Computed values

We ran PW6B95-D3(BJ)//ωB97X-D3(BJ) on the gas-phase reaction between Pt(CH3)2(CO)2 and atomic Cl yielding Pt(CH2)(CH3)(CO)2 and HCl by abstraction (remark: the same calculation in ωB97M-V missed its lab check on activation energies; the saddle lies below the separated products) and found that its Δ‡H at 298 K (doublet PES, referenced to separated reactants) is -38.4 kJ mol⁻¹.
When the gas-phase abstraction Ga(C2H5)3 + CH3 → Ga(CH3CH)(C2H5)2 + CH4 is calculated with PW6B95-D3(BJ)//ωB97X-D3(BJ) (remark: the same calculation in ωB97M-V missed its lab check on activation energies), the Δ‡H at 298 K (doublet PES, referenced to separated reactants) is 27.5 kJ mol⁻¹.
We ran PBE0-D3(BJ)//ωB97X-D3(BJ) on the gas-phase abstraction B(CH3)3 + CH3 → B(CH2)(CH3)2 + CH4 (remark: the same calculation in ωB97M-V missed its lab check on activation energies) and found that its Δ‡H at 298 K (doublet PES, referenced to separated reactants) is 23.4 kJ mol⁻¹.
We ran CCSD(T)//ωB97X-D3(BJ) on the gas-phase insertion GeH4 + SiHCl → GeH3SiH2Cl (remark: the same calculation in ωB97M-V missed its lab check on activation energies; a lower saddle may exist; its basis overbinds saddles with such heavy atoms, so the barrier is probably too low) and found that its enthalpic barrier at 298 K from infinitely separated reactants along the singlet reaction path is 15.7 kJ mol⁻¹.
When the gas-phase protolysis RuOF4 + CH3CH(CH3)OH → RuO(CH3CH(CH3)O)F3 + HF is calculated with PW6B95-D3(BJ)//ωB97X-D3(BJ) (remark: the same calculation in ωB97M-V missed its lab check on activation energies), the enthalpic barrier at 298 K from infinitely separated reactants along the singlet reaction path is -14.6 kJ mol⁻¹.
When the protolytic elimination of CH4 from Al(CH3)(NH2)Cl + NH3 to form Al(NH2)2Cl in the gas phase is calculated with CCSD(T)//ωB97X-D3(BJ) (remark: the same calculation in ωB97M-V missed its lab check on activation energies), the enthalpic barrier at 298 K from infinitely separated reactants along the singlet reaction path is 38.5 kJ mol⁻¹.
We ran PBE0-D3(BJ)//ωB97X-D3(BJ) on the bimolecular gas-phase exchange RuOF4 + SiH(CH3)3 → RuH(O)F3 + SiF(CH3)3 (remark: not checked against measurements; a lower saddle may exist) and found that its enthalpic barrier at 298 K from infinitely separated reactants along the singlet reaction path is 17.5 kJ mol⁻¹.
We ran PW6B95-D3(BJ)//ωB97X-D3(BJ) on the gas-phase reaction CoCp2 + C6H5OH → Co(OC6H5)Cp + CpH (second reactant: a molecular model of a phenolic hydroxyl; surface modeled: an oxidised carbon mask, or a resist) (remark: not checked against measurements; the saddle lies below the separated products) and found that its H(TS) − H(separated reactants) at 298 K on the quartet path is 67.8 kJ mol⁻¹.